r2SCAN+rVV10 run on Ag1 Sb1 Te1 (P2_1/c, monoclinic), (110) surface plane finished: E_surf = 0.3 J/m^2
r2SCAN+rVV10 run on Bi1 Pa1 S4 (Pmc2_1, orthorhombic), (021) surface plane finished: E_surf = 0.6 J/m^2
r2SCAN run on Hg1 Li1 O1 (I4/mmm, tetragonal), (101) surface plane finished: E_surf = 0.3 J/m^2
r2SCAN run on Fe3 Mn1 V4 (P-4m2, tetragonal), (210) surface plane finished: E_surf = 2.5 J/m^2
r2SCAN+rVV10 run on Co3 Ge3 Mo2 Sc1 (Imm2, orthorhombic), (011) surface plane, without spin polarization (remark: may be polar) finished: E_surf = 2.7 J/m^2
r2SCAN+rVV10 run on Br4 H3 Tl1 (R-3c, rhombohedral), (0001) surface plane finished: E_surf = 0.2 J/m^2
r2SCAN+rVV10 run on Ag1 P1 Se1 (Pnma, orthorhombic), (100) surface plane finished: E_surf = 0.4 J/m^2
r2SCAN run on Pt2 Sc1 Th1 (Fm-3m, cubic), (331) surface plane (remark: perhaps lowered by a distortion) finished: E_surf = 1.0 J/m^2
r2SCAN run on Ta3W (Pm-3n), (110) surface finished: E_surf = 2.8 J/m^2
r2SCAN+rVV10 run on Fe3 Ge1 (Pm-3m, cubic), (221) surface plane finished: E_surf = 2.3 J/m^2
r2SCAN run on Si3 V1 W4 (I4/mcm, tetragonal), (101) surface plane finished: E_surf = 2.6 J/m^2
r2SCAN+rVV10 run on Fe1 Li1 Se2 (P3m1, trigonal), (11-20) surface plane finished: E_surf = 0.3 J/m^2
r2SCAN run on C1 Mn2 Ti3 (R32, rhombohedral), (02-21) surface plane finished: E_surf = 2.2 J/m^2
r2SCAN run on Cu4 Mg1 Sc1 (F-43m, cubic), (111) surface plane finished: E_surf = 1.6 J/m^2
r2SCAN run on As1 Os1 Ta1 (F-43m, cubic), (210) surface plane finished: E_surf = 2.4 J/m^2
r2SCAN run on O2 Ti1 (P4_2/n, tetragonal), (112) surface plane (remark: perhaps lowered by a distortion) finished: E_surf = 0.8 J/m^2 [measured: O2 Ti1 (rutile, P42/mnm): mean surface energy 2.2 J/m² (calorimetry)]
r2SCAN run on As4 Ni4 Pr3 (Immm, orthorhombic), (013) surface plane, without spin polarization finished: E_surf = 1.1 J/m^2
r2SCAN+rVV10 run on Be1 C1 N2 (I-42d, tetragonal), (110) surface plane finished: E_surf = 0.5 J/m^2
r2SCAN run on Rb3AsTeSeS2 (P21/c), (100) surface finished: E_surf = 0.2 J/m^2
r2SCAN run on Al1 Mn3 (I4/mmm, tetragonal), (001) surface plane finished: E_surf = 1.9 J/m^2
PBEsol run on Co1 Ni5 Pb8 Pd3 Zr8 (R3m, rhombohedral), (01-12) surface plane finished: E_surf = 1.7 J/m^2
r2SCAN run on ordered AuGa1.5Al0.5 (Pn-3m, cubic), (110) surface plane finished: E_surf = 1.0 J/m^2
r2SCAN run on As8 Li1 V7 (C2/m, monoclinic), (021) surface plane finished: E_surf = 1.3 J/m^2
PBEsol run on As5 Ir5 Ta4 (I-4, tetragonal), (211) surface plane (remark: may be polar) finished: E_surf = 2.0 J/m^2